{"formula": "bare W(100)", "case": "one impact of a neutral 15 eV He atom, incident along the normal, on a line that passes 1.46 Å from W at the top and 1.59 Å from W at the top, slab at 0 K, at the moment of the greatest force on the projectile", "xc": "r2SCAN molecular dynamics", "remark": "one trajectory, not a mean", "F_projectile [eV/Å]": 33.8, "r_NN(projectile–W) [Å]": 1.21, "depth of the impinging particle referenced to the topmost atom of the host (positive downwards) [Å]": 0.65, "E_kin,proj [eV]": 1.40}